Calculations on Hg$_3$Se$_2$Br$_2$ [C2/m] with PBE+D3 yield a theoretical band gap of 1.3 eV. Measurements on it find a band gap of 2.22 eV (direct).